DFT results

| crystal | symmetry | case | method | result |
|---|---|---|---|---|
| Ba2Cu7(AsO4)6 | P-1 | temperature: 300, grain: 50, mass of: Ba, mass: 300.0 | Boltzmann equation in r²SCAN+U, with Ba's mass set to 300 | average phonon linewidth-to-frequency ratio at 300 K from the r2SCAN+U Boltzmann transport equation with the mass of one element modified 2.80 %; interband tunnelling share of the lattice thermal conductivity at 300 K (Boltzmann equation, r²SCAN+U, modified mass for one element) 23.94 %; 4ph share of the total scattering rate of heat-carrying phonons at 300 K (r2SCAN+U phonon BTE, mass substitution on one element) 16.0 %; mean free path Λ_50 at which the normalised cumulative κ_lat reaches 0.5 (r²SCAN+U BTE, one element's mass modified, T = 300 K) 31.7 nm |
| CsGdHgTe3 | Cmcm | temperature: 300, mass of: Cs, mass: 39.0 | Boltzmann equation in r²SCAN+U, with Cs's mass set to 39 | average phonon linewidth-to-frequency ratio at 300 K from the r2SCAN+U Boltzmann transport equation with the mass of one element modified 4.10 %; interband tunnelling share of the lattice thermal conductivity at 300 K (Boltzmann equation, r²SCAN+U, modified mass for one element) 14.00 %; 4ph share of the total scattering rate of heat-carrying phonons at 300 K (r2SCAN+U phonon BTE, mass substitution on one element) 14.0 %; mean free path Λ_50 at which the normalised cumulative κ_lat reaches 0.5 (r²SCAN+U BTE, one element's mass modified, T = 300 K) 10.7 nm |
| DyCrO3 | Pnma | temperature: 300, grain: 50, mass of: Dy, mass: 40.0 | Boltzmann equation in r²SCAN+U, with Dy's mass set to 40 | average phonon linewidth-to-frequency ratio at 300 K from the r2SCAN+U Boltzmann transport equation with the mass of one element modified 1.04 %; interband tunnelling share of the lattice thermal conductivity at 300 K (Boltzmann equation, r²SCAN+U, modified mass for one element) 4.08 %; 4ph share of the total scattering rate of heat-carrying phonons at 300 K (r2SCAN+U phonon BTE, mass substitution on one element) 7.5 %; mean free path Λ_50 at which the normalised cumulative κ_lat reaches 0.5 (r²SCAN+U BTE, one element's mass modified, T = 300 K) 39.5 nm |
| Mg2VO3 | P-3m1 | temperature: 300, grain: 50, mass of: V, mass: 24.3 | Boltzmann equation in r²SCAN+U, with V's mass set to 24.3 | average phonon linewidth-to-frequency ratio at 300 K from the r2SCAN+U Boltzmann transport equation with the mass of one element modified 0.50 %; interband tunnelling share of the lattice thermal conductivity at 300 K (Boltzmann equation, r²SCAN+U, modified mass for one element) 0.79 %; 4ph share of the total scattering rate of heat-carrying phonons at 300 K (r2SCAN+U phonon BTE, mass substitution on one element) 9.6 %; mean free path Λ_50 at which the normalised cumulative κ_lat reaches 0.5 (r²SCAN+U BTE, one element's mass modified, T = 300 K) 31.0 nm |
| 3R-copper(I) ferrite | - | temperature: 300, mass of: Cu, mass: 12.0 | Boltzmann equation in r²SCAN+U, with Cu's mass set to 12 | average phonon linewidth-to-frequency ratio at 300 K from the r2SCAN+U Boltzmann transport equation with the mass of one element modified 1.70 %; interband tunnelling share of the lattice thermal conductivity at 300 K (Boltzmann equation, r²SCAN+U, modified mass for one element) 1.00 %; 4ph share of the total scattering rate of heat-carrying phonons at 300 K (r2SCAN+U phonon BTE, mass substitution on one element) 11.0 %; mean free path Λ_50 at which the normalised cumulative κ_lat reaches 0.5 (r²SCAN+U BTE, one element's mass modified, T = 300 K) 93.1 nm |
| MgMnP2O7 | No. 5 | temperature: 300, mass of: Mg, mass: 300.0 | Boltzmann equation in r²SCAN+U, with Mg's mass set to 300 | average phonon linewidth-to-frequency ratio at 300 K from the r2SCAN+U Boltzmann transport equation with the mass of one element modified 7.47 %; interband tunnelling share of the lattice thermal conductivity at 300 K (Boltzmann equation, r²SCAN+U, modified mass for one element) 24.12 %; 4ph share of the total scattering rate of heat-carrying phonons at 300 K (r2SCAN+U phonon BTE, mass substitution on one element) 22.8 %; mean free path Λ_50 at which the normalised cumulative κ_lat reaches 0.5 (r²SCAN+U BTE, one element's mass modified, T = 300 K) 2.1 nm |
| Mg4VO5 | C2/m | temperature: 300, mass of: V, mass: 24.3 | Boltzmann equation in r²SCAN+U, with V's mass set to 24.3 | average phonon linewidth-to-frequency ratio at 300 K from the r2SCAN+U Boltzmann transport equation with the mass of one element modified 0.61 %; interband tunnelling share of the lattice thermal conductivity at 300 K (Boltzmann equation, r²SCAN+U, modified mass for one element) 2.13 %; 4ph share of the total scattering rate of heat-carrying phonons at 300 K (r2SCAN+U phonon BTE, mass substitution on one element) 8.7 %; mean free path Λ_50 at which the normalised cumulative κ_lat reaches 0.5 (r²SCAN+U BTE, one element's mass modified, T = 300 K) 39.1 nm |
| Gd2MoO6 | No. 15 | temperature: 300, grain: 20, mass of: Gd, mass: 88.9 | Boltzmann equation in r²SCAN+U, with Gd's mass set to 88.9 | average phonon linewidth-to-frequency ratio at 300 K from the r2SCAN+U Boltzmann transport equation with the mass of one element modified 2.40 %; interband tunnelling share of the lattice thermal conductivity at 300 K (Boltzmann equation, r²SCAN+U, modified mass for one element) 21.00 %; 4ph share of the total scattering rate of heat-carrying phonons at 300 K (r2SCAN+U phonon BTE, mass substitution on one element) 4.7 %; mean free path Λ_50 at which the normalised cumulative κ_lat reaches 0.5 (r²SCAN+U BTE, one element's mass modified, T = 300 K) 20.5 nm |
| SrCu3Sn4O12 | No. 204 | temperature: 300, mass of: Cu, mass: 200.0 | Boltzmann equation in r²SCAN+U, with Cu's mass set to 200 | average phonon linewidth-to-frequency ratio at 300 K from the r2SCAN+U Boltzmann transport equation with the mass of one element modified 1.26 %; 4ph share of the total scattering rate of heat-carrying phonons at 300 K (r2SCAN+U phonon BTE, mass substitution on one element) 4.1 % |
| MgMo2O4 | Fd-3m | temperature: 300, mass of: Mo, mass: 27.0 | Boltzmann equation in r²SCAN+U, with Mo's mass set to 27 | average phonon linewidth-to-frequency ratio at 300 K from the r2SCAN+U Boltzmann transport equation with the mass of one element modified 0.45 %; interband tunnelling share of the lattice thermal conductivity at 300 K (Boltzmann equation, r²SCAN+U, modified mass for one element) 2.40 %; 4ph share of the total scattering rate of heat-carrying phonons at 300 K (r2SCAN+U phonon BTE, mass substitution on one element) 12.0 %; mean free path Λ_50 at which the normalised cumulative κ_lat reaches 0.5 (r²SCAN+U BTE, one element's mass modified, T = 300 K) 84.0 nm |
| γ-copper divanadate | - | temperature: 300, grain: 50, mass of: V, mass: 180.9 | Boltzmann equation in r²SCAN+U, with V's mass set to 180.9 | average phonon linewidth-to-frequency ratio at 300 K from the r2SCAN+U Boltzmann transport equation with the mass of one element modified 3.19 %; interband tunnelling share of the lattice thermal conductivity at 300 K (Boltzmann equation, r²SCAN+U, modified mass for one element) 18.15 %; 4ph share of the total scattering rate of heat-carrying phonons at 300 K (r2SCAN+U phonon BTE, mass substitution on one element) 16.4 %; mean free path Λ_50 at which the normalised cumulative κ_lat reaches 0.5 (r²SCAN+U BTE, one element's mass modified, T = 300 K) 24.7 nm |
| BaHo2NiO5 | No. 71 | temperature: 300, mass of: Ni, mass: 12.0 | Boltzmann equation in r²SCAN+U, with Ni's mass set to 12 | average phonon linewidth-to-frequency ratio at 300 K from the r2SCAN+U Boltzmann transport equation with the mass of one element modified 4.41 %; interband tunnelling share of the lattice thermal conductivity at 300 K (Boltzmann equation, r²SCAN+U, modified mass for one element) 10.22 %; 4ph share of the total scattering rate of heat-carrying phonons at 300 K (r2SCAN+U phonon BTE, mass substitution on one element) 10.6 %; mean free path Λ_50 at which the normalised cumulative κ_lat reaches 0.5 (r²SCAN+U BTE, one element's mass modified, T = 300 K) 8.2 nm |